Computed values

MACE-MPA-0+D3(BJ) (machine-learned potential) gives CsRb2ReO4 [I-4, No. 82] (+2.4% (001) biaxial strain) an E_strain of 4.832 meV/atom and a mean in-plane stress σ_∥ (positive = tensile) of 1.426 GPa. MS-PBEl predicts that zinc fluorotitanate [Fm-3m, No. 225] (+1.5% (001) biaxial strain) has an E_strain of 3.237 meV/atom and a mean in-plane stress σ_∥ (positive = tensile) of 2.443 GPa.